Calculated properties

When a Ga vacancy containing 2 extra H near the interface of an amorphous SiO2 film on amorphous InGaZnO4 (in the amorphous InGaZnO4, 2.6 Å away from interface 1) is calculated with HSE06 hybrid DFT (remark: one site in one model; the defect moves or rebonds away from this site; includes a wider rearrangement of the stack; not checked against measurements), the −ΔE for the capture of 2 free H atoms, with q = +2 before and after capture is 8.26 eV.